Computed values

Zr2ON2 (P1) | r²SCAN | Zr 4d electron count per atom (filled states) 1.9 | DOS-weighted average of E − E_VBM over occupied Zr 4d states -3.26 eV | O 2p electron count per atom (filled states) 4.9 | DOS-weighted average of E − E_VBM over occupied O 2p states -3.61 eV | N 2p electron count per atom (filled states) 4.2 | DOS-weighted average of E − E_VBM over occupied N 2p states -2.24 eV
BaBe2(PO4)2 (P-3m1) | r2SCAN+SOC | valence-band spin splitting 0.00 meV | α (VB spin splitting) 0.00 eV Å | spin splitting of the conduction band 0.00 meV | conduction-band spin-splitting coefficient α 0.00 eV Å
ZrRhAl (Pnma) | r²SCAN | Zr 4d partial density of states at the Fermi level per eV per Zr atom 0.79 | Rh 4d partial density of states at the Fermi level per eV per Rh atom 0.27 | Al 3p partial density of states at the Fermi level per eV per Al atom 0.30
BaAl2Si2 (P-3m1) | r²SCAN | abs(C_Q) for Al 0.260 MHz | highest nuclear quadrupole resonance frequency of aluminum 0.078 MHz | V_zz at the Si nucleus -0.53 ×10²¹ V/m² | EFG asymmetry parameter η at the Si site 0.00
La3Ir2B2N3 (I4/mmm) | r²SCAN | ΔH_f -1.30 eV/atom
Sr2PdPtN2 (Pmmm) | r²SCAN | Sr 4d partial density of states at the Fermi level per eV per Sr atom 0.16 | Pd 4d partial density of states at the Fermi level per eV per Pd atom 0.56 | Pt 5d partial density of states at the Fermi level per eV per Pt atom 0.32 | N 2p partial density of states at the Fermi level per eV per N atom 0.45
Y2Pt3Si2 (Pbam) | r²SCAN | average Bader charge of Y 1.78 e | average Bader charge of Pt -1.45 e | average Bader charge of Si 0.39 e
Sc2CrAl3 (P63/mmc) | r²SCAN | shear modulus 79.7 GPa | tensile modulus 186 GPa | Poisson ratio 0.17 | calculated density 3.44 g/cc | K 93.7 GPa | universal elastic anisotropy index 0.01
C10H18N2O6Zn2 (P21/c) | r2SCAN+rVV10 | abs(C_Q) for Zn 12.9 MHz | highest nuclear quadrupole resonance frequency of zinc 3.66 MHz
K2(OH)Br (P21/m) | r²SCAN | distance between the nearest oxygen and hydrogen atoms 0.96 Å | distance between the nearest potassium and oxygen atoms 2.55 Å | distance between the nearest hydrogen and bromine atoms 3.04 Å
Tl2AgSbSe4 (C2) | r2SCAN+rVV10 | ΔH_f -0.27 eV/atom
Cs2PaOCl5 (I4mm) | r2SCAN+rVV10 | ΔH_f -2.56 eV/atom
Fr2RbMnO4 (Imm2) | r2SCAN+U shifted to the HSE06 gap | energy at which direct absorption first reaches 1 per micrometre 3.47 eV | theoretical onset energy in excess of the band gap E_g 0.04 eV | energy at which direct absorption first reaches 10 per micrometre 3.56 eV | 589 nm absorption coefficient due to k-conserving transitions 0.00 per μm | ideal solar cell efficiency for a 0.5 μm thick absorber with direct absorption only 1.4 %
Mg2Fe3Sb (R-3m) | r²SCAN | logarithmic derivative of the magnetic moment with respect to volume 0.64 | K 92.1 GPa
Ba2YO3F (P4/nmm) | r²SCAN | ab-plane effective electron mass 0.55 mₑ | effective electron mass in the c direction 3.6 mₑ
Mg2SnCl6 (P-31m) | r2SCAN+SOC | valence-band spin splitting 0.00 meV | α (VB spin splitting) 0.00 eV Å | spin splitting of the conduction band 0.00 meV | conduction-band spin-splitting coefficient α 0.00 eV Å